Calculated properties

BaSe2S [P-421m] by HSE06 => calculated minimum vertical gap between the valence and conduction bands 2.02 eV, calculated fundamental gap including spin–orbit effects 1.85 eV
Hf6N [R-3] by r2SCAN => magnetic moment per atom 0.00 μB/atom
AgCdTeI [P3m1] by r2SCAN+rVV10 => ΔEf -0.38 eV atom⁻¹
Na3CoO(CO3)2 [P-1] by r2SCAN+U => mean atomic volume 11.8 Å³/atom
KTiTe2 [R-3m], (11-20) surface by r2SCAN+rVV10 => E_vac − EF 3.48 eV
Sc3MoN4 [C2] by r2SCAN => ΔEf -1.76 eV atom⁻¹
RuO3 [Cmc21] by r2SCAN+rVV10 => ΔEf -0.83 eV atom⁻¹
Be13Si3B6C2 [P-4m2], (100) facet by r2SCAN => specific surface energy 1.84 J m-2
MgPdCu [P21/m] by r2SCAN => density 7.53 g/cc, decomposition energy (negative if stable) 27 meV per atom, atomization energy per atom 3.69 eV atom⁻¹, density of states at the Fermi energy 0.28 per eV per atom
AlHf2O3 [P1] by r2SCAN => density 9.19 g/cc, decomposition energy (negative if stable) 114 meV per atom, atomization energy per atom 7.00 eV atom⁻¹, density of states at the Fermi energy 0.12 per eV per atom
LiV2C21S4 [P1] by r2SCAN => density 2.54 g/cc, decomposition energy (negative if stable) 29 meV per atom, atomization energy per atom 6.80 eV atom⁻¹, density of states at the Fermi energy 0.07 per eV per atom
CuAlSn2O6 [Pc] by r2SCAN+rVV10 => magnetic moment per atom 0.01 μB/atom